DFT results

SiP6SeCl2 (P21/c) by r2SCAN+rVV10 → density 2.55 g/cm³, energy above competing phases 23 meV/atom, cohesive energy 3.57 eV/atom